Simulation summary

| Crystal | Case | Method | Remark | Desorption energy of the etch product [eV] |
|---|---|---|---|---|
| fluorinated (-111)-oriented slab of monoclinic ZrO2 with 18.0 × 10¹⁴ fluorine atoms per cm² | reaction Zr(tfac)4* → Zr vacancy + Zr(tfac)4(g) (tfac = trifluoroacetylacetonate) at a top Zr atom (originally bonded to 6 F; already out on the surface, 6.4 Å from its lattice site), after surface restructuring, in a cell of 1.33 nm² | ωB97M-V//r²SCAN+rVV10 | not checked against measurements; a state may be metastable; crowded by its periodic images; includes a rearrangement of the surface; the surface has many rebuilt forms, and lower ones may exist; the surface is metastable, as it has a lower form | 3.47 |
| SnF4(001) | reaction Sn(NMe2)3* + F* → Sn vacancy + SnF(NMe2)3(g) at a top Sn atom (originally bonded to 6 F), 1.65 nm² cell | HSE06-D3(BJ)//r²SCAN+rVV10 | not checked against measurements; a state may be metastable | 3.99 |
| GaF3(01-12) slab at its fivefold-coordinated site | reaction Ga(acnac)2* + F* → Ga vacancy + GaF(acnac)2(g) (acnac = 4-iminopent-2-en-2-olate) at a top Ga atom (originally bonded to 5 F), 2.01 nm² supercell | ωB97M-V//r²SCAN+rVV10 | not checked against measurements; a state may be metastable | 4.57 |
| AlF3/α-AlF3(01-12) with one AlF3 unit added | reaction Al(dmae)2* + F* → AlF(dmae)2(g) (dmae = 2-dimethylaminoethoxide) at the added Al atom (originally bonded to 5 F), 1.92 nm² supercell | ωB97M-V//r²SCAN+rVV10 | not checked against measurements | 4.04 |
| NiCl2(10-14) with an extra NiCl2 formula unit | reaction Ni(NMe2)2* → Ni(NMe2)2(g) at the added Ni atom (originally bonded to 4 Cl), 1.44 nm² supercell | rev-vdW-DF2//r²SCAN+rVV10 | not checked against measurements; its electronic state is in doubt | 1.62 |
| HfF4(100) facet | reaction Hf(dmae)3* + F* → Hf vacancy + HfF(dmae)3(g) (dmae = 2-dimethylaminoethoxide) at a top Hf atom (originally bonded to 6 F), 1.52 nm² supercell | ωB97M-V//r²SCAN+rVV10 | not checked against measurements; a state may be metastable | 4.64 |
| β-ZrF4(100) with one added ZrF4 unit | reaction Zr(OH)2* + 2 F* → ZrF2(OH)2(g) at the added Zr atom (originally bonded to 6 F), 1.54 nm² supercell | rev-vdW-DF2//r²SCAN+rVV10 | not checked against measurements | 1.85 |